Calculations on a loss peak (mostly the O-H stretch of weakly hydrogen-bonded OH bonded to Si) in the infrared difference spectrum (after less before, reacting groups only, field normal to the surface, 20 cm-1 line width) of the step O-MoCl4* + H2S → O-MoCl3(SH)* + HCl (earlier: MoCl5 binds at O-H and loses Cl as HCl) on Q³ α-cristobalite SiO₂(101) surface (4.9 SiOH nm⁻²) (supercell cross-section 1.6 nm²) with r²SCAN+rVV10 (remark: not checked against measurements; the product may have lower forms) yield an IR intensity loss per cell (equivalent single line of the same peak height) of 12 km/mol.